DFT results

compound; space group; method; result
PaCrAsO6; P-31c; r2SCAN+U; "closest Cr–O contact distance 2.00 Å; closest As–O contact distance 2.02 Å; closest Pa–O contact distance 2.17 Å"
PdCoRb2O4; Amm2; r2SCAN+U; highest spin moment in any atom-centred sphere 2.01 μ_B
Cu2Rh2LaB; Cmm2; r2SCAN meta-GGA; "unscreened Drude plasma frequency ħω_p 3.73 eV; lowest unscreened intraband plasma energy over electric-field directions 2.46 eV; lowest plasmon excitation energy 11.81 eV; plasmonic quality factor −ε1/ε2 at 633 nm 0.04; solar absorptance of an opaque sample 41 %; daylight transmission at 10 nm thickness 24 %"
WNb3Se2S6; Imm2; r2SCAN+rVV10; atomic volume 19.8 Å^3/atom
YbSiF7; P21; r2SCAN meta-GGA; "density-of-states mass of conduction electrons 27 m_e; NC (300 K) 3.5e+21 per cm³; CB1–CB2 separation within the CBM spin channel 0.00 eV; valence band DOS mass 36 m_e; Nv at 300 K 5.3e+21 per cm³; valence-band separation Ev1 − Ev2 within the VBM spin channel 0.00 eV"
RuMnTa2; P4/mmm; r2SCAN meta-GGA; "intensity reflection coefficient at 450 nm 57 %; intensity reflection coefficient at 550 nm 56 %; intensity reflection coefficient at 633 nm 54 %; intensity reflection coefficient at 650 nm 53 %"
Cs2PbBr2Cl4; I4/mmm; r2SCAN+rVV10; "energy above the ground-state hull 8 meV/atom; crystal binding energy relative to isolated atoms 2.99 eV atom⁻¹; theoretical density 4.39 g/cm³; E_form (SOC) -1.539 eV atom⁻¹"
KRbCs2I4; P2/m; r2SCAN+rVV10; conduction-band effective mass 0.35 m_e
Cu2LaAsN; Cmcm; r2SCAN meta-GGA; atomic volume 15.6 Å^3/atom
Ni2S; Cmc21; r2SCAN meta-GGA; "average Ni Bader charge 0.35 e; average S Bader charge -0.69 e"
Fe3Pd4; C2/m; r2SCAN meta-GGA; "saturation magnetic polarisation Js 1.26 T; spin polarization P at the Fermi energy -55 %"
TiSc3Rb3S8; R-3m; r2SCAN+rVV10 shifted to the HSE06 gap; "calculated blueshift of the absorption onset from the bandgap 0.10 eV; threshold energy for direct absorption of 10 per micrometer 2.74 eV; linear absorption coefficient (direct transitions, 589 nm) 2.4 per μm; ideal solar cell efficiency for a 0.5 μm thick absorber with direct absorption only 20.5 %"
NbSeI; R3m; r2SCAN+rVV10; "width of the fully spin-polarized energy window below the VBM 0.22 eV; E_CBM(opposite spin) − E_CBM 0.16 eV"
Ta8Nb2Au; C2/m; r2SCAN meta-GGA; "perceptual lightness L* 80; a* value 2; CIELAB b* (+ yellow, − blue) 8; CIELAB chroma C* 8"
In4CaSr2Ba; R-3m; r2SCAN meta-GGA; "electron occupation of the 5p subshell per barium atom 5.9; occupied Ba 5p band centre relative to EF -13.82 eV; electron occupation of the 5s subshell per indium atom 1.6; occupied In 5s band centre relative to EF -5.15 eV; electron occupation of the 5p subshell per indium atom 2.6; occupied In 5p band centre relative to EF -1.24 eV"
ZnBeTe2; I-42d; r2SCAN+rVV10; "Bader volume averaged over Zn sites 16.5 Å^3; Bader volume averaged over Be sites 3.0 Å^3; Bader volume averaged over Te sites 40.4 Å^3"